[r²SCAN+U] Br8Cu2KU (P-1): shortest Cu–Br distance = 2.26 Å, shortest U–Br distance = 2.74 Å, shortest K–Br distance = 3.35 Å
[DFT (r2SCAN)] Ga3Sc2Zr (Cmmm): shortest Sc–Ga distance = 2.88 Å, shortest Zr–Ga distance = 2.90 Å
[DFT (r2SCAN)] F2FrI (R-3m): shortest I–F distance = 2.10 Å, shortest Fr–F distance = 3.11 Å
[DFT (r2SCAN)] As3Ni4RhY2 (P-4m2): shortest Ni–As distance = 2.27 Å, shortest Ni–Rh distance = 2.43 Å, shortest Y–Ni distance = 3.01 Å
[r²SCAN+U] CaCo4O8 (C2/m): shortest Co–O distance = 1.77 Å, shortest Ca–O distance = 2.53 Å
[r²SCAN+U] NiCo2O4 (Imma): shortest Co–O distance = 1.90 Å, shortest Ni–O distance = 1.94 Å
[r²SCAN+rVV10] Na2AuSbCl6 (P1): shortest Au–Cl distance = 2.29 Å, shortest Sb–Cl distance = 2.47 Å, shortest Na–Cl distance = 2.72 Å
[r²SCAN+rVV10] Cl4KNa2Tl (P2/m): shortest Na–Cl distance = 2.81 Å, shortest K–Cl distance = 3.10 Å, shortest Tl–Cl distance = 3.13 Å
[DFT (r2SCAN)] Rh5Sc2Te (Pbam): shortest Rh–Te distance = 2.65 Å, shortest Sc–Rh distance = 2.67 Å
[DFT (r2SCAN)] ReV4 (R-3m): NN V–V separation = 2.55 Å, shortest V–Re distance = 2.58 Å
[DFT (r2SCAN)] F7Rb3Zn (P4/mbm): shortest Zn–F distance = 1.87 Å, shortest Rb–F distance = 2.77 Å
[DFT (r2SCAN)] Na4FeH6 (P4/mnc): shortest Fe–H distance = 1.63 Å, shortest Na–H distance = 2.32 Å
[r²SCAN+rVV10] AuBi2Rb3 (C2/c): shortest Au–Bi distance = 2.74 Å, shortest Rb–Au distance = 3.37 Å
[r²SCAN+rVV10] Ac5RbSe8 (I-4): shortest Ac–Se distance = 3.11 Å, shortest Rb–Se distance = 3.29 Å
[DFT (r2SCAN)] Ge4La3Ni2Rh2 (Immm): shortest Ni–Ge distance = 2.38 Å, shortest Rh–Ge distance = 2.47 Å, shortest La–Rh distance = 3.19 Å, shortest La–Ge distance = 3.21 Å
[DFT (r2SCAN)] B2GeV5 (I4/mcm): NN B–B separation = 1.90 Å, shortest V–B distance = 2.22 Å, shortest V–Ge distance = 2.49 Å
[DFT (r2SCAN)] Ca2MgRhSr (P4/mmm): shortest Mg–Rh distance = 2.66 Å, shortest Ca–Rh distance = 2.75 Å, shortest Sr–Ca distance = 3.82 Å
[r²SCAN+U+rVV10] Cl5CoKMn (C2/c): shortest Co–Cl distance = 2.27 Å, shortest Mn–Cl distance = 2.43 Å, shortest K–Cl distance = 3.06 Å
[DFT (r2SCAN)] CaCe2Na3S6 (C2/m): shortest Ce–S distance = 2.78 Å, shortest Ca–S distance = 2.85 Å, shortest Na–S distance = 2.91 Å
[DFT (r2SCAN)] Mg2Y3Zn2 (C2/m): NN Zn–Zn separation = 2.46 Å, shortest Y–Zn distance = 2.95 Å, shortest Mg–Zn distance = 3.06 Å
[DFT (r2SCAN)] Fe6Sn6Y (Immm): NN Fe–Fe separation = 2.70 Å, shortest Fe–Sn distance = 2.70 Å, shortest Y–Sn distance = 3.01 Å
[DFT (r2SCAN)] AuInPt2 (I4/mmm): shortest Pt–Au distance = 2.85 Å, shortest Pt–In distance = 2.85 Å
[DFT (r2SCAN)] FeNiY2 (Amm2): shortest Fe–Ni distance = 2.32 Å, shortest Y–Fe distance = 2.96 Å
[DFT (r2SCAN)] Mo4Na5O16Y (I41/a): shortest Mo–O distance = 1.74 Å, shortest Na–O distance = 2.30 Å, shortest Y–O distance = 2.36 Å